Computed values

DFT (PBEsol) gives La$_{3}$FeSb (P4mm) a lowest zone-centre optic mode frequency (negative when imaginary) of 40.65 cm-1.

DFT (PBEsol) gives NbTiSi (P-62m) a lowest zone-centre optic mode frequency (negative when imaginary) of 148.6 cm-1.